Simulation summary

compound & symmetry & case & functional & remark & largest screened d-shell local moment in the paramagnetic phase [Bohr magnetons] & largest instantaneous d-shell magnetic moment [Bohr magnetons] \\
\hline
LiRuBi$_2$O$_6$ & P2$_1$/c & - & PBEsol+DMFT & not the ground state & 2.296 & 2.617 \\
D03 Fe$_3$Ge & - & platinum on the germanium site (PtGe), 1-in-8 replacement & PBEsol+DMFT & - & 2.409 & 2.658 \\
Cu2Sb-type MnAlGe & P4/nmm & - & PBEsol+DMFT & - & 2.132 & 2.695 \\
hexagonal HfB$_2$ & - & iron on the hafnium site (FeHf), 1-in-8 replacement & PBEsol+DMFT & - & 2.037 & 2.507 \\